First-principles data

## Cl substituting for Cu at the Σ5 (310)[001] symmetric tilt grain boundary in θ-CuAl2, 1.1 solute atoms per nm²
DFT-r2SCAN results
remark: not checked against measurements; may include another fault beside the boundary
most-stable-site segregation energy, bulk CuAl2 same-site reference, negative when bound: -0.62 eV